According to r²SCAN+rVV10, ordered CsTe0.5S1.5 [#14] has an average Bader volume of Cs of 38.2 Å^3, an average Bader volume of Te of 30.1 Å^3 and an average Bader volume of S of 36.8 Å^3.